Calculated properties

1. amorphous SiO2 with 4.1 OH per nm², reaction O-H* + Ru(chd)(CO)3 → O-Ru(CO)3(chd·H)* (Ru(chd)(CO)3 = tricarbonyl(1,3-cyclohexadiene)ruthenium) at a full inhibitor layer of trimethoxy(propyl)silane (bound by Si(nPr)(OMe)3 + H* → SiC5H13O2* + CH4O; 2.8 per nm²), less one molecule per cell,, 1.45 nm² cell: r2SCAN+rVV10 (remark: not checked against measurements; one patch of a glass that a learned potential made; the slab has a lower form) transition-state energy (relative to the separated reactants) 0.89 eV, activation barrier (from the adsorbed state) 1.60 eV, shift of the transition-state energy by the inhibitor (inhibited less uninhibited surface, each at its best site) 0.97 eV, reaction energy (from the separated reactants to the adsorbed products) 0.54 eV
2. bare Ru(0001), reaction Ru(chd)(CO)3 → C9H7O3Ru* + H* (by C-H scission; Ru(chd)(CO)3 = tricarbonyl(1,3-cyclohexadiene)ruthenium) at a full inhibitor layer of acetic acid (bound by AcOH → C2H3O2* + ½ H2; 7.6 per nm²), less one molecule per cell,, 1.57 nm² cell: rev-vdW-DF2//r2SCAN+rVV10 (remark: not checked against measurements) transition-state energy (relative to the separated reactants) 1.53 eV, activation barrier (from the adsorbed state) 1.89 eV, shift of the transition-state energy by the inhibitor (inhibited less uninhibited surface, each at its best site) 3.93 eV
3. a-Si3N4 with 4.3 NH2/nm² and 4.3 NH/nm², reaction [C5HF6O2]* + Mo(CO)6 → [C5HF6O2]Mo(CO)5* + CO at a full inhibitor layer of hexafluoroacetylacetone (enol) (bound by Hhfac + NH2* → C5HO2F6* + NH3; 1.7 per nm²), 1.16 nm² supercell: rev-vdW-DF2//r2SCAN+rVV10 (remark: not checked against measurements; its edge-sharing tetrahedra may be unusually reactive; one patch of a glass that a learned potential made; the slab has a lower form) transition-state energy (relative to the separated reactants) 1.33 eV, activation barrier (from the adsorbed state) 1.69 eV, reaction energy (from the separated reactants to the adsorbed products) 0.82 eV, reaction energy (from the separated reactants to the separated products) 0.95 eV